DFT results

crystal & space group & case & method & result \\
\hline
ordered Fe3Sn0.5Ge0.5 & P4/mmm, no. 123 & - & r2SCAN & lowest zone-center optical phonon frequency (negative if imaginary) 123.0 cm-1 \\
hexagonal tantalum diboride & - & - & r2SCAN & electronic density of states near the Fermi level (within about 0.4 eV) 0.320 states/eV per atom \\
Au5In & P-62m & - & r2SCAN & single-crystal elastic constant C33 164.0 GPa; single-crystal elastic constant C44 18.23 GPa; isotropic Poisson ratio (VRH) 0.439; speed of sound (longitudinal, polycrystalline) 3.087 km/s; aggregate shear-wave velocity VS 1.015 km/s; Debye temperature ΘD from the average sound velocity 131.1 K \\
MgGa2PbN4 (magnesium gallium lead nitride) & I-42m, no. 121 & - & PET-OMAD-S+D3(BJ) (machine-learned potential) & lowest zone-center optical phonon frequency (negative if imaginary) 125.6 cm-1 \\
ordered In0.75Al0.25P0.5As0.5 & P3m1, no. 156 & -1.5% uniaxial strain along [1-100] & PBEsol & average volume per atom 25 Å³ per atom \\
ordered PtSi0.5Ge1.5 & Pn-3m, no. 224 & - & r2SCAN & average volume per atom 18 Å³ per atom \\
YSc2In2N5 & Imm2 & - & PBEsol & B0 187 GPa \\
ordered Cs0.25K0.75H & I4/mmm, no. 139 & +0.8% biaxial strain in the (001) plane & TASK & theoretical electronic band gap 5.3 eV \\